Computed values

Compound; Space group; System; Method; Remark; WF [eV]; measured
Rh₂CaGe₂ (103); I4/mmm; top layer Rh, then Ge; DFT-r2SCAN; -; 4.07; -
AlB2-type niobium diboride (0001); -; top layer 2 B, then Nb; DFT-r2SCAN; -; 6.34; NbB2 (P6/mmm): work function 4.07 eV (298 K)
In₃CuPd₂La₃ (0001); P-62m; top layer Pd₂In₃, then La₃Cu; DFT-r2SCAN; -; 4.23; -
O₂PdF₅ (013); P1; top layer F (out of O₂PdF₅), then PdF₄ (out of O₂PdF₅) and O₂PdF₅; r²SCAN+rVV10; The work function lies outside the usual range, so it may be wrong; 9.68; -
V₉S₈ (010); P1; top layer 2 S, then V; DFT-r2SCAN; -; 5.00; -
Magnéli phase V₅O₉ (001); P-1; top layer O, then V₂O and O; DFT-r2SCAN; -; 4.36; -
Nb₁₀Si₇ (0001); P-31m; top layer Nb₂Si, then 3 Si; DFT-r2SCAN; -; 3.64; -
Ga₂Ir₃Mg (103); P4/mmm; top layer Ga2Ir3Mg, then Ga2Ir3Mg; DFT-r2SCAN; -; 4.81; -
Sn₇Gd₃ (110); Cmmm; top layer half a layer of Sn, then Sn and Gd; DFT-r2SCAN; -; 3.96; -
Zn₂Sr₆N (010); P2₁/c; top layer Sr, then Sr; DFT-r2SCAN; -; 2.76; -
BiIn₅ (01-12); R32; top layer InBi, then In; DFT-r2SCAN; -; 4.06; -
ScTi2N3; Immm; (011) surface, ending in Sc over N; DFT-r2SCAN; -; 3.16; -
Nb₄BaO₆ (101); P4/mmm; top layer NbO₂, then NbO₂ and BaNb; DFT-r2SCAN; -; 3.38; -
Ga2Ti7O6; C2/m; (20-1) surface, ending in O over Ti and O; DFT-r2SCAN; -; 4.07; -
GaMoTaTi (100); P4mm; top layer MoGa, then TiTa; DFT-r2SCAN; -; 3.70; -
Rh₅Ca₂B₄ (001); Fmmm; top layer 2 Rh, then Ca; DFT-r2SCAN; -; 3.89; -
In₂Y₃Ca (100); Pmma; top layer CaY, then Y₂In₂; DFT-r2SCAN; -; 2.33; -
Sn₆Nb₆Y (10-11); P6/mmm; top layer 2 Sn, then 3 Nb; DFT-r2SCAN; -; 4.33; -
Be₁₃Tm (100); Fm-3c; top layer 2 Be, then 2 Be and 5 Be; DFT-r2SCAN; -; 5.00; -
Fe₂TmO₄ (10-14); R-3m; top layer O, then FeO; DFT-r2SCAN; -; 4.62; -
Zn₃AgBa₄ (001); Pmm2; top layer Ba, then Zn and Ag; DFT-r2SCAN; -; 2.11; -
Ti₂Sc₂N₃ (001); C2/m; top layer Ti, then N; DFT-r2SCAN; -; 3.78; -
CaLaBi6; P4/mmm; (100) surface, ending in CaLaBi2 over 4 Bi; r²SCAN+rVV10; -; 3.61; -
FeNb₄P (100); P4/mcc; top layer half a layer of P, then Nb; DFT-r2SCAN; -; 4.12; -